Computed values

| Formula | Symmetry | Functional | Result |
|---|---|---|---|
| ordered Mg0.5Zn0.5MoO4 | P2 | DFT (LDA) | mean electron effective mass 1.38 electron masses |
| CaPbCu4O6 | Pmm2 | PET-OMat-S (machine-learned potential) | volume 13.7 Å³ per atom |